Formula, Symmetry, Theory, Result
HgCd4S4Se, R3m, PET-OMat-S (machine-learned potential), VRH shear modulus G 16.94 GPa; Young's modulus (Voigt–Reuss–Hill average) 45.68 GPa; stiffness matrix element C11 77.94 GPa; stiffness matrix element C12 38.60 GPa; stiffness matrix element C13 33.37 GPa; stiffness matrix element C33 84.29 GPa
CuMo4Nb3, I4/mmm, MACE-MPA-0 (machine-learned potential), VRH shear modulus G 51.25 GPa; Young's modulus (Voigt–Reuss–Hill average) 142.4 GPa; stiffness matrix element C11 297.2 GPa; stiffness matrix element C12 197.1 GPa; stiffness matrix element C13 166.4 GPa; stiffness matrix element C33 284.5 GPa
IrScMgSi, F-43m, PET-OMat-S (machine-learned potential), VRH shear modulus G 43.62 GPa; Young's modulus (Voigt–Reuss–Hill average) 118.0 GPa; stiffness matrix element C11 161.1 GPa; stiffness matrix element C12 120.4 GPa; stiffness matrix element C44 72.20 GPa; ν_VRH 0.353
ZnCuAg2, P4mm, PET-MAD-S 1.6 (machine-learned potential), VRH shear modulus G 31.21 GPa; Young's modulus (Voigt–Reuss–Hill average) 84.46 GPa; stiffness matrix element C11 142.9 GPa; stiffness matrix element C12 63.46 GPa; stiffness matrix element C13 88.53 GPa; stiffness matrix element C33 101.6 GPa